Computed values

* Mg$_2$CaBN$_3$ (P6$_3$/mmc): PET-OMAD-S (machine-learned potential) (remark: without LO-TO splitting) highest Γ-point phonon frequency 1747 cm^-1
* LiNbRhAl (F$\bar{4}$3m): MACE-MPA-0 (machine-learned potential) (remark: without LO-TO splitting) highest Γ-point phonon frequency 447 cm^-1
* Hf5Sb4 (I4/m): PET-OMAD-S (machine-learned potential) (remark: without LO-TO splitting) highest Γ-point phonon frequency 180 cm^-1
* MgZnSe2 (I-42d): SevenNet-0 (machine-learned potential) (remark: without LO-TO splitting) highest Γ-point phonon frequency 261 cm^-1
* W2Ru5 (R-3m): PET-OMAD-S (machine-learned potential) (remark: without LO-TO splitting) highest Γ-point phonon frequency 211 cm^-1
* Co$_2$PtCu (Pmmm): PBEsol (remark: without LO-TO splitting) highest Γ-point phonon frequency 259 cm^-1
* TaNi$_2$Al$_5$ (I4/mmm): HSE06 (remark: without LO-TO splitting) highest Γ-point phonon frequency 369 cm^-1
* Sc2InAl2N5 (P-1): SevenNet-l3i5+D3(BJ) (machine-learned potential) (remark: without LO-TO splitting) highest Γ-point phonon frequency 687 cm^-1
* Sc$_3$Fe$_2$Cu$_6$Ni (R$\bar{3}$m): PET-OMat-S (machine-learned potential) (remark: without LO-TO splitting) highest Γ-point phonon frequency 324 cm^-1
* TaW$_6$Co (P4/mmm): HSE06 (remark: without LO-TO splitting) highest Γ-point phonon frequency 227 cm^-1
* ZrRh$_2$Cu (I4/mmm): SevenNet-0 (machine-learned potential) (remark: without LO-TO splitting) highest Γ-point phonon frequency 166 cm^-1
* Ca$_5$BiPO$_2$ (Cm): MACE-MPA-0 (machine-learned potential) (remark: without LO-TO splitting) highest Γ-point phonon frequency 342 cm^-1
* CsCdSbP2 (C2/m): PET-MAD-S 1.6 (machine-learned potential) (remark: without LO-TO splitting) highest Γ-point phonon frequency 317 cm^-1
* LaCo$_2$P (Cmmm): MACE-MPA-0 (machine-learned potential) (remark: without LO-TO splitting) highest Γ-point phonon frequency 343 cm^-1
* Ca$_2$Ti$_2$O$_5$ (Pmmm): MACE-MPA-0 (machine-learned potential) (remark: without LO-TO splitting) highest Γ-point phonon frequency 652 cm^-1
* Mg3Be2Se2Te3 (Imm2): PBEsol (remark: without LO-TO splitting) highest Γ-point phonon frequency 477 cm^-1